We ran r²SCAN+rVV10 on polar Pca2₁ Hf₀.₅Zr₀.₅O₂ with cation-site Ta and anion-site N fractions of 12.5% and 6.25% respectively (zero external stress, random alloy modelled by one Hf₁₄Zr₁₄Ta₄O₆₀N₄ SQS) and found that its average Bader charge of Ta is 2.93 e, its average Bader charge of Hf is 2.72 e, its average Bader charge of Zr is 2.68 e, its average Bader charge of O is -1.35 e and its average Bader charge of N is -1.63 e.